Simulation summary

learned potential, on a structure that it relaxed and DFT didn't predicts that a trigonal Bi2Ag37(0001) slab [P-3, #147] (slab: large) has an adsorption energy of S by a learned potential, on a structure that it relaxed and DFT didn't of 0.44 eV.